When Ga₅AlPAs₅ (P3m1) (+1.5% strain applied along the [11̄00] axis) is calculated with DFT (PBE), the cell length a is 4.062 angstrom, the unit cell dimension c is 19.84 angstrom, the crystal density is 4.619 g cm⁻³, the average nearest-neighbor distance is 2.462 angstrom, the minimum first-shell distance around As is 2.473 angstrom and the longest center-to-vertex distance in the As coordination polyhedron is 2.501 angstrom.